First-principles data

Crystal & Symmetry & Case & Functional & Result \\
\hline
ZrRuNiMg & F-43m, #216 & on the lattice of ZrRuNiIn & optB88-vdW & mean density of states in a window of roughly ±0.2 eV centred on EF 0.392 states/eV per atom; mean Fermi speed 3.222 10⁵ m/s \\
ordered HgS0.5Se0.25Te0.25 & C2/m, #12 & - & HSE06 & mean density of states in a window of roughly ±0.2 eV centred on EF 0.297 states/eV per atom \\
epsilon-Cu3Sn & Pmmn & - & HSE06 & mean density of states in a window of roughly ±0.2 eV centred on EF 0.207 states/eV per atom \\
CaLa2YRu & P4/mmm & on the lattice of SrLa2YRu & TPSS & mean density of states in a window of roughly ±0.2 eV centred on EF 1.058 states/eV per atom \\